Computed values

DFT-r2SCAN run on tetragonal CuPd2Mn [P4/mmm, No. 123] finished: formation energy = -0.36 eV/atom
DFT-r2SCAN run on monoclinic InPt5 [C2/m, No. 12] finished: formation energy = -0.26 eV/atom
DFT-r2SCAN run on orthorhombic Al5Ga [Cmmm, No. 65] finished: formation energy = 0.03 eV/atom
r2SCAN+rVV10 run on orthorhombic AmTh2As3 [Immm, No. 71] finished: formation energy = -1.60 eV/atom
DFT-r2SCAN run on SmRhSi3 [I4mm] finished: formation energy = -0.83 eV/atom
r2SCAN+rVV10 run on monoclinic PuAc2K3S6 [C2/m, No. 12] finished: formation energy = -2.11 eV/atom
DFT-r2SCAN run on orthorhombic PaCe2O6 [Immm, No. 71] finished: formation energy = -3.92 eV/atom
DFT-r2SCAN run on hexagonal LaCa5 [P-62m, No. 189] finished: formation energy = 0.03 eV/atom